Computed values

| Compound | Method | Remark | Result |
|---|---|---|---|
| *Mo(CH3NCH2) → *Mo + *CH3NCH2 on Mo(111) | rev-vdW-DF2 | - | Mo–N distance in the transition state, breaking bond 2.76 Å; magnitude of the imaginary frequency at the transition state in the rigid-slab approximation 107 cm⁻¹; net Bader charge of the adsorbate at the transition state -0.71 e; change in forward activation energy on including zero-point energy 0.00 eV |
| reaction Mo((CH3)3CNH)((CH3)3CN)(NH2)* + H* → Mo((CH3)3CN)(NH2)* + (CH3)3CNH2* on Mo/N-terminated β-Mo2N(001) | rev-vdW-DF2 | the saddle is only one stage's, and another may be higher; DFT didn't follow the whole path | Mo–N distance in the transition state, breaking bond 2.86 Å; forming N-H bond distance at the TS 1.05 Å; magnitude of the imaginary frequency at the transition state in the rigid-slab approximation 117 cm⁻¹; net Bader charge of the adsorbate at the transition state -0.45 e; change in forward activation energy on including zero-point energy 0.14 eV |